First-principles data

When the 2D heterostructure MoTeSe/W0.5Mo0.5Te2 is calculated with r2SCAN+rVV10 with HSE06 band edges, the conduction band offset ΔE_c (positive if lower in W0.5Mo0.5Te2) is -0.468 eV.